Simulation summary

We ran HSE06 ΔSCF on r²SCAN geometries on an O atom (neighbours Zn at 2.02 Å (which has 4 O), Zn at 2.06 Å (4 O), Zn at 2.08 Å (4 O), In at 2.13 Å (5 O); 2.32 Å from the defect) at an O vacancy (charge +2; the missing O was bonded to 3 In and 2 Zn; nearest metals Zn at 2.2 Å, In at 2.4 Å, In at 2.4 Å, Zn at 2.4 Å and In at 2.6 Å) in amorphous indium zinc oxide with an atomic In:Zn ratio of 1:2 (remark: not checked against measurements; a learned potential made the glass; without the cell's charged background, about 0.2 eV higher per unit of positive charge) and found that its core-electron binding energy shift ΔCEBE of O 1s from the O mean in the defect-free film is 0.55 eV.

We ran LAK on r²SCAN geometries on a Zn atom (bonded to 4 O; 3.50 Å from the defect) at interstitial H (charge +1; as a hydroxyl; nearest metals Zn at 2.4 Å, In at 2.6 Å, Ga at 2.6 Å, In at 2.8 Å and In at 2.9 Å) in amorphous InGaZnO4 (cooled at 270 K/ps) (remark: such values missed their lab check; a learned potential made the glass) and found that its ⁶⁷Zn C_Q is -21.7 MHz.

When the aqueous cleavage of the Si-N bond of Si(OH)3-NH2 (a cluster model of silicon nitride) by NH2OH (by its O) (3 further explicit waters, etchant at 1 mol/L, associative path) is calculated with LC-ωPBE-D3(BJ)/SMD//B3LYP-D4 (remark: this method missed its lab check; the change with temperature is unreliable; ωB97M-V's Si-N barriers are far below those from measured etch rates), the log10 of the Eyring rate constant per bond (s⁻¹) at 80 °C and 1 M etchant is 3.6.

When F on O's site in amorphous In-Ga oxide (In:Ga = 2:1) (at an O site originally bonded to Ga at 1.90 Å, In at 2.03 Å, In at 2.18 Å, Fermi level at the conduction band minimum, against ½F2 and ½O2) is calculated with DD-PBE0 (remark: a learned potential made the glass; not checked against measurements; one site in one model; includes a lasting rearrangement of the glass), the defect formation energy E^f[X^q] for q = -1 is 0.09 eV.

We ran harmonic transition-state theory on RPBE//rev-vdW-DF2 on *SiClF3 → *SiClF2 + *F on CoSi2(111) (Si-terminated) (remark: the reactant is unbound in this method, so this means little) and found that its 200 °C forward rate constant, log10(k/s⁻¹) is -2.2, its 300 °C forward rate constant, log10(k/s⁻¹) is 0.3 and its 400 °C forward rate constant, log10(k/s⁻¹) is 2.0.

When Cl at O's lattice site in an m-HfO2(001) stack between Ti3AlC(001) electrodes (8.8 Å from the electrode's outer plane at interface 1, in the monoclinic HfO2, at a site bonded to 3 Hf, 7.5×10¹³ per cm²) is calculated with LAK (remark: one site in one model), the charge state at the electrode Fermi level is 1 e.

When Si–O bond scission in aqueous Si(OSiH3)2F-OSiH3, a molecular model of SiO2, by H2O with the aid of H3PO4 (3 further explicit waters, etchant at 1 mol/L, associative path) is calculated with ωB97M-V/C-PCM//B3LYP-D4 (remark: this method missed its lab check), the Gibbs free energy of the reactant complex relative to the separated reactants at 25 °C is 41.8 kJ mol⁻¹, the Gibbs energy of activation Δ‡G for TS1 measured from the isolated reactants (formation of the Si-O bond, 25 °C) is 63.8 kJ mol⁻¹, the relative Gibbs energy of intermediate 1 (adduct, 25 °C, separated reactants = 0) is 55.3 kJ mol⁻¹, the relative free energy at 25 °C of the adduct formed as the second intermediate, with the sum of the isolated reactants set to zero is 68.2 kJ mol⁻¹, the Gibbs free energy of the third intermediate (adduct) relative to the separated reactants at 25 °C is 77.4 kJ mol⁻¹ and the ΔGPC relative to isolated reactants (T = 25 °C) is 49.3 kJ mol⁻¹.

When the gas-phase dissociation SiMe(CF3)⁺ → Si(CF3)⁺ (rearranged) + CH3 is calculated with ωB97M-V//ωB97X-D3(BJ) (remark: not checked against measurements), the D(0 K) is 0.85 eV.

We ran LAK ΔSCF on r²SCAN geometries on a metal with a share of the trapped electrons at interstitial H (charge -1; with two electrons trapped on metals) in amorphous In-Ga-Zn oxide (In:Ga:Zn = 2:2:1) (remark: not checked against measurements; a learned potential made the glass; without the cell's charged background, about 0.2 eV higher per unit of positive charge; some sites may ionize in a larger cell; some sites aren't minima in HSE06; some sites include a lasting rearrangement of the glass; most sites are probably less stable than at charge +1) and found that its In 3d core-level shift (CLS) averaged over the 10 sites with 3 O as bonded neighbours and referenced to the mean In binding energy in the defect-free film is -0.28 eV, its In 3d core-level shift (CLS) averaged over the 18 sites with 4 O as bonded neighbours and referenced to the mean In binding energy in the defect-free film is -0.42 eV, its In 3d core-level shift (CLS) averaged over the 11 sites with 5 O as bonded neighbours and referenced to the mean In binding energy in the defect-free film is -0.50 eV, its ΔEB(Zn 2p) relative to the Zn average in the defect-free film (mean of 6 sites where the atom is Zn) is -0.27 eV, its Zn 2p CLS (min. of 6 Zn sites, site BE minus average Zn BE in the defect-free film) is -0.34 eV and its Zn 2p core-level shift (CLS) from the mean Zn 2p BE of the defect-free film, maximum across the 6 sites that are Zn is -0.16 eV.

When an O atom (bonded to 1 In and 2 Ga; to 2 In and 2 Ga without the defect; 1.88 Å from the defect) at interstitial H (charge -1; as a hydroxyl; nearest metals In at 2.4 Å, In at 2.5 Å, Ga at 2.8 Å, In at 2.9 Å and In at 3.0 Å) in amorphous In-Ga oxide (In:Ga = 1:1) is calculated with r2SCAN (remark: such values missed their lab check; a learned potential made the glass; it may ionize in a larger cell; metals trap two of the electrons, and in HSE06 such forms are almost never as stable as charge +1; includes a lasting rearrangement of the glass), the C_Q(¹⁷O) is -2.49 MHz and the EFG tensor asymmetry is 0.73.

When a Ga atom (bonded to 4 O; 3.38 Å from the defect) at an O vacancy holding two H (charge 0; as two H on metals; the missing O was bonded to 1 In and 2 Ga; nearest metals Ga at 1.8 Å, In at 2.1 Å, Ga at 2.5 Å, Zn at 3.3 Å and Ga at 3.4 Å) in amorphous In-Ga-Zn oxide (In:Ga:Zn = 2:3:1) is calculated with r2SCAN (remark: not checked against measurements; a learned potential made the glass; with the core hole its sign may differ), the Ga 1s XPS binding energy shift (initial-state approximation) referenced to the mean of all Ga sites in the defect-free film is -0.28 eV and the Ga 1s BE shift (initial state only, same atom, defective minus pristine) is -0.04 eV.

When the band of the antisymmetric C-H stretch of CH3 bonded to Si (2 modes per cell) at the reacting site after the step SiH3CH3(g) → SiH2CH3* + H* (at the two atoms of one dimer (bare Ge and bare Ge)) on Si(001)-2×1 with all other surface sites capped by H (2.4 nm² cell) is calculated with r²SCAN+rVV10 (remark: not checked against measurements; this method's intensities are noisy on Si and Ge, and weak ones by twofold or more; the product may have lower forms), the IR intensity per cell from the dynamic dipole normal to the surface is 1.4 km/mol.

When the substitutional Ag-F pair (both on Cu sites) in Cu (space group Fm-3m) (108-site supercell, 2.82 Å apart, on lattice sites 2.53 Å apart, sharing no host neighbours) is calculated with RPBE on rescaled r²SCAN geometries (remark: the same calculation in r2SCAN missed its lab check on indium's pairs in Cu and Ag), the pair binding energy (positive when binding is favorable) is 0.142 eV.

When Ge3Ni5 (space group C2/c) (r2SCAN structure, axes c < b < a) is calculated with r²SCAN + spin-orbit coupling + Boltzmann transport with a constant mean free path (remark: the same calculation in r2SCAN missed its lab check), the ordinary ⟨RH⟩ (295 K, B → 0, orientation average) is 0.578 ×10⁻¹⁰ m³/C.

We ran transition-state theory on RPBE//r²SCAN+rVV10 on the etch step CHF3(g) → CHF2 (on 1 Si) + F (on 1 Si) (CHF3 breaking its C-F bond) on bare NiSi(010), in the setting Pnma, whose b is the shortest axis (1.13 nm² cell) (remark: not checked against measurements; a structure isn't fully relaxed; the surface is metastable, as it has a lower form) and found that its base-10 logarithm of the forward rate per unoccupied site in s⁻¹, from the gas at 1 Torr, 25 °C is -17.1, its base-10 logarithm of the forward rate per unoccupied site in s⁻¹, from the gas at 1 Torr, 250 °C is -8.7 and its base-10 logarithm of the forward rate per unoccupied site in s⁻¹, from the gas at 1 Torr, 600 °C is -4.0.

When the gas-phase reaction Sc(OMe)3 → ScH(OMe)2 + HCHO is calculated with CCSD(T)//PBE0-D3(BJ) (remark: not checked against measurements), the reaction enthalpy at 298 K is 267.7 kJ mol⁻¹.

We ran ωB97M-V/SMD//B3LYP-D4 on the aqueous cleavage of the Si-N bond of Si(NHSiH3)2F-NHSiH3 (a cluster model of silicon nitride) by water (helped by H2PO4⁻) (3 further explicit waters, etchant at 1 mol/L, associative path) (remark: this method missed its lab check; ωB97M-V's Si-N barriers are far below those from measured etch rates) and found that its gas-phase electronic energy component of the Gibbs free energy of activation at 25 °C is -95.3 kJ mol⁻¹, its continuum solvation contribution to the Gibbs energy of activation at 25 °C is 76.1 kJ mol⁻¹, its ΔZPE term of the free-energy barrier ΔG‡ at 25 °C is 3.5 kJ mol⁻¹, its thermal enthalpy correction to ΔG‡ (excluding ZPE) at 25 °C is -4.7 kJ mol⁻¹ and its −TΔ‡S (25 °C) is 67.5 kJ mol⁻¹.

We ran r2SCAN on O interstitial near the amorphous HfO2/amorphous In3GaZn2O8 interface (5.8 Å into the amorphous In3GaZn2O8 from interface 2, bonded to 1 O at charge +2, bonded to 1 Ga + 2 In + 1 Zn at charge -2) (remark: one site in one model; shallow levels aren't counted; the defect moves or rebonds away from this site) and found that its stable charge state q at EF = EV (amorphous In3GaZn2O8) is 0.00 e and its equilibrium defect charge in the n-type limit, EF = EC of amorphous In3GaZn2O8 is -2 e.

We ran r2SCAN on Hf solute atom at the [1-10]-axis Σ3 symmetric tilt CSL boundary on the (112) plane of bcc Mo (substituting on the most compressed Mo site, one solute atom per 0.73 nm²) (remark: this method missed its lab check) and found that its segregation energy from substitutional solution in bulk molybdenum (negative when the solute is bound) is 0.14 eV.

We ran LAK on r²SCAN geometries on a Ga atom (bonded to 4 O and 1 H; to 5 O without the defect; 2.06 Å from the defect) at interstitial H (charge -1; as H on metal; nearest metals Zn at 1.5 Å, Ga at 2.1 Å, In at 3.3 Å, Zn at 3.4 Å and Ga at 3.5 Å) in amorphous phase of In-Ga-Zn-O with 1:2:1 cation stoichiometry (remark: such values missed their lab check; a learned potential made the glass; usually not the lowest form at this charge; includes a lasting rearrangement of the glass) and found that its ⁷¹Ga quadrupolar coupling constant C_Q is -10.8 MHz.

We ran PBEsol ΔSCF on HSE06 geometries on an O atom (bonded to 3 Al at 1.80 to 1.82 Å; 5.7 Å into the amorphous Al2O3 from the interface) in a stack of β-phase Ga2O3(-201) with an amorphous Al2O3 overlayer (remark: atoms' shifts narrowly missed their lab check; one small model of the interface; the glass has partly ordered; includes this model's interface dipole) and found that its shift in the oxygen 1s binding energy from its average in the interior of the beta-Ga2O3 is 0.63 eV, its initial-state part of the O 1s shift (relative to the mean line inside the β-Ga2O3) is -0.39 eV and its final-state (screening) part of the O 1s shift (relative to the mean line inside the β-Ga2O3) is 1.02 eV.

When a La_Zr center in HfO4Zr (space group Pc) (polar orthorhombic phase, Hf and Zr in alternate (001) planes, charge +1, spin 1, about C1 symmetry, nucleus: O with 1 Zr at 2.02 Å, 1 Hf at 2.13 Å, 1 O at 2.31 Å and 1 La at 2.51 Å, 2.31 Å from the atom with the most spin) is calculated with r²SCAN on HSE06 geometries (remark: a lower, rearranged state exists; the defect's images may have set the spin's place; in a test radical the isotropic part was over 25% off the all-electron value), the ¹⁷O hyperfine coupling (Axx + Ayy + Azz)/3 is -28.8 MHz and the anisotropic part b of the ¹⁷O hyperfine interaction (A∥ = a_iso + 2b) is -28.1 MHz.

When the reaction Cl* + H* → HCl(g) (recombinative desorption) at the two atoms of one dimer (Si-Cl and Si-H) on Si(001)-(2×1) with H on the surrounding sites and one As atom in the nearest non-bonded equivalent top-layer site (no H on As, 2.36 nm² cell) is calculated with transition-state theory on rev-vdW-DF2//r²SCAN+rVV10 (remark: r2SCAN+rVV10 missed its lab check on barriers; the products lie above the transition state; the saddle may be that of another motion), the lg(k/s⁻¹) at 400 °C is -4.4, the lg(k/s⁻¹) at 600 °C is 0.0, the lg(k/s⁻¹) at 800 °C is 2.8 and the lg(k/s⁻¹) at 1000 °C is 4.7.

We ran ωB97M-V without VV10//ωB97X-D3(BJ) on gaseous Co(OH)2 (name: dihydroxocobalt) (remark: not checked against measurements) and found that its static isotropic electronic polarizability α_iso is 5.40 Å^3.

When Si–O bond cleavage in Si(OH)3-OSi(OH)3 (a cluster model of SiO2) by H2PO4⁻ in aqueous solution (3 further explicit waters, etchant at 1 mol/L, associative path) is calculated with ωB97M-V/SMD//B3LYP-D4 (remark: this method missed its lab check; the change with temperature is unreliable), the largest free energy barrier at 80 °C measured from the reactants or any preceding minimum is 68.2 kJ mol⁻¹, the log10 of the Eyring rate constant per bond (s⁻¹) at 80 °C and 1 M etchant is 2.8, the largest free energy barrier at 160 °C measured from the reactants or any preceding minimum is 86.8 kJ mol⁻¹ and the log10 of the Eyring rate constant per bond (s⁻¹) at 160 °C and 1 M etchant is 2.5.

We ran detailed balance with unit sticking on RPBE//rev-vdW-DF2 on MoO2* on Si-terminated t-MoSi2(112) (remark: the same calculation in rev-vdW-DF2 missed its lab check on binding energies) and found that its log10 of the thermal desorption rate constant k_des in s⁻¹ at 200 °C is -33.9, its log10 of the thermal desorption rate constant k_des in s⁻¹ at 300 °C is -24.8 and its log10 of the thermal desorption rate constant k_des in s⁻¹ at 400 °C is -18.4.

We ran B3LYP-D4/C-PCM on the fourth transition state in the aqueous cleavage of the Si-O bond of Si(OH)3-OSiH3 (a cluster model of SiO2) by water (helped by H3PO4) (3 further explicit waters, etchant at 1 mol/L, associative path; at this point: Si-O breaks) and found that its length of the Si–O bond to the leaving group is 2.246 angstrom and its abs(ν_imag) is 150 cm^-1.

When the ligand-exchange pathway from In(CH3)3 + BCl3 to In(CH3)2Cl + BCl2CH3 in the gas phase is calculated with CCSD(T)//ωB97X-D3(BJ) (remark: not checked against measurements; its basis overbinds saddles with such heavy atoms, so the barrier is probably too low), the activation enthalpy ΔH‡ at 298 K for the singlet pathway from isolated reactants is 11.9 kJ mol⁻¹.

We ran HSE06 on r²SCAN geometries on a Ga atom (bonded to 4 O; 3.83 Å from the defect) at an O vacancy holding one H (charge +1; as H on metal; the missing O was bonded to 3 Ga; nearest metals Ga at 2.0 Å, Ga at 2.2 Å, Ga at 2.7 Å, Ga at 3.0 Å and Ga at 3.3 Å) in amorphous In-Ga oxide (In:Ga = 1:5) (remark: such values missed their lab check; a learned potential made the glass; includes a lasting rearrangement of the glass) and found that its ⁷¹Ga quadrupolar coupling constant C_Q is -19.9 MHz.

When adsorbed PCl3 on amorphous SiO2 at an OH coverage of 4.1 groups per nm² (coverage 0.69 per nm², intact) is calculated with HSE06-D3//r²SCAN+rVV10 (remark: the same calculation in r2SCAN+rVV10 missed its lab check; one small patch, and a learned potential made the glass; the surface is metastable, as it has a lower form), the E_slab+ads − E_slab − E_ads,free is -0.75 eV.

When La/Sc co-doped SrTiO3 perovskite (4 La replacing Sr and 4 Sc replacing Ti per 8 f.u.) (one quasi-random cell, stress-free, space group P1, pseudocubic axes a ≤ b ≤ c) is calculated with LDA (remark: the same calculation in r2SCAN+rVV10 missed its lab check; the cell is polar, so this may be a frozen ferroelectric's response; omits the quantum motion that keeps real SrTiO3 non-polar), the frequency of the soft mode polarized along a is 136 cm^-1, the b-axis soft-mode frequency is 65 cm^-1, the soft TO mode frequency for E ∥ c is 148 cm^-1, the soft-mode fraction of the ionic dielectric constant along a is 0.10, the soft-mode share of the b-axis lattice permittivity is 0.12 and the relative weight of the soft mode in the phonon part of the permittivity (E ∥ c) is 0.17.

When the reaction O-H* + Ru(EtCp)2 → O-Ru(EtCp)* + EtCpH (Ru(EtCp)2 = bis(ethylcyclopentadienyl)ruthenium) at a full inhibitor layer of aniline (bound by aniline + OH* → C6H6N* + H2O; 4.5 per nm²) on a-Al2O3 with an OH site density of 7.2 sites/nm² (1.11 nm² cell, gas at 10 Pa) is calculated with transition-state theory on r²SCAN+rVV10 (remark: not checked against measurements; from a constrained structure, not a true saddle; one patch of a glass that a learned potential made; the slab has a lower form; with estimated vibrations), the log₁₀ of the Arrhenius prefactor for the surface reaction starting from the adsorbed state, in s⁻¹, at 250 °C is 11.9 and the common logarithm of the forward reaction rate coefficient (per second, from the adsorbed state) at 250 °C is -77.9.